compound	theory	remark	n-type SBH [eV]	p-type SBH [eV]
VP4 on ZnO(0001)	r2SCAN with HSE06 band edges	this method failed its lab check	-0.20	2.69